First-principles data

Formula, Theory, Result
tetragonal CdZnTe2(100) [zincblende (110)] deposited on pyrochlore La2Zr2O7(110), r2SCAN+rVV10 with HSE06 band edges, valence band lineup (CdZnTe2 measured from La2Zr2O7) 2.43 eV; conduction band lineup (CdZnTe2 measured from La2Zr2O7) -1.59 eV
cubic Y3Al5O12(110) deposited on zinc-blende ZnTe(110), r2SCAN+rVV10 with HSE06 band edges, valence band lineup (Y3Al5O12 measured from ZnTe) -3.21 eV; conduction band lineup (Y3Al5O12 measured from ZnTe) 1.00 eV
P63/mmc BaAgSb(10-10) on P42/mnm ZnSb2O6(100), r2SCAN+rVV10 with HSE06 band edges, valence band lineup (BaAgSb measured from ZnSb2O6) 3.60 eV; conduction band lineup (BaAgSb measured from ZnSb2O6) 1.14 eV
tetragonal PdS(110) deposited on TiO2(110) (P4_2/mnm), r2SCAN+rVV10 with HSE06 band edges, valence band lineup (PdS measured from TiO2) 2.10 eV; conduction band lineup (PdS measured from TiO2) -0.394 eV